Compound & Symmetry & System & Method & Remark & Result \\
\hline
tetragonal Na₂CdTiO₄ (sodium cadmium titanium oxide) & I-4 & (100) surface, thickness t = 12.7 Å & PBEsol & - & ionization potential (IP) 5.92 eV \\
cubic Fe-Pt-Pd compound Fe₄PtPd & F-43m & Au atom occupying a Fe lattice site (AuFe), with 25% gold & AM05 & - & DOS within ~0.4 eV of E_F 0.713 states/eV per atom; spin polarization near E_F -41.70 %; net magnetic moment of the simulation cell (spin only) 8.901 Bohr magnetons; largest atomic spin magnetic moment 2.710 Bohr magnetons \\
Bi₂Se₂Te & - & S atom occupying a Se lattice site (SSe) (3-fold site) in a sheet, with 12.5% sulfur & HSE06 & doubtful & electron affinity (EA) 4.40 eV \\
rhombohedral ordered CdSe₀.₇₅Te₀.₂₅ & R3m & (11-20) surface, thickness t = 4.4 Å & HSE06 & - & specific surface energy 0.22 J m-2 \\
tetragonal Hf-Au-Ag compound HfAuAg & P4/nmm & - & PET-OMAD-S (machine-learned potential) & - & G_VRH 48.16 GPa; modulus of elasticity (Hill average) 128.8 GPa; elastic stiffness constant C11 166.6 GPa; elastic stiffness constant C12 132.3 GPa; elastic stiffness constant C13 102.7 GPa; elastic stiffness constant C33 180.6 GPa \\
tetragonal Ti-Ir-Cu compound Ti₄IrCu & P4/mmm & (110) surface, thickness t = 6.4 Å & r2SCAN & - & DOS within ~0.2 eV of E_F 1.196 states/eV per atom \\
Rb4K2Fe2O5 & Cm & neutral O vacancy (site 3 of 3), 26-atom cell & PBEsol & - & net magnetic moment of the simulation cell (spin only) 2 Bohr magnetons; largest atomic spin magnetic moment 2.971 Bohr magnetons \\
trigonal RbLiTeCl₆ & P312 & (11-20) surface, thickness t = 6.6 Å & r2SCAN & - & ionization potential (IP) 6.79 eV \\
trigonal HfTaGaC (hafnium tantalum gallium carbide) & P-3m1 & (10-10) surface, thickness t = 13.7 Å & r2SCAN & - & mean NN distance 2.334 Å; film thickness t from the outermost nuclear positions 12.67 Å; shortest interatomic distance 2.129 Å \\
rhombohedral In₂Ga₂STe₃ & R3m & - & HISS & - & DOS within ~0.2 eV of E_F 0.298 states/eV per atom \\
Zn2Si2PSb3 & C2 & - & PET-MAD-S 1.6+D3(BJ) (machine-learned potential) & - & G_VRH 36.57 GPa; modulus of elasticity (Hill average) 91.67 GPa; maximum phonon frequency at Γ (simulation cell) 433.4 cm-1; Poisson's ratio ν_H in the Hill approximation 0.253; longitudinal sound velocity v_l (polycrystalline) 4.745 km s⁻¹; isotropic aggregate V_S 2.728 km s⁻¹ \\
monoclinic Hf-Au compound HfAu₅ & C2/m & - & BLYP & - & calculated bandgap energy 0.00 eV \\